First-principles data

silicon (Si) (Fd-3m), ordered alloy with B substituting for 1 of 16 Si atoms, cell formula Si15B, SG F-43m, charge 0, tensile axis [111], other σij = 0 | r2SCAN | separation of the silicon–boron neighbours most extended by the load at 12.5% applied tensile strain 2.378 angstrom | separation of the silicon–boron neighbours most extended by the load at 15% applied tensile strain 2.497 angstrom | separation of the silicon–boron neighbours most extended by the load at 16.2% applied tensile strain 2.707 angstrom | separation of the silicon–boron neighbours most extended by the load at 17.5% applied tensile strain 2.866 angstrom | separation of the silicon–boron neighbours most extended by the load at 18.8% applied tensile strain 3.093 angstrom | separation of the silicon–boron neighbours most extended by the load at 20% applied tensile strain 3.302 angstrom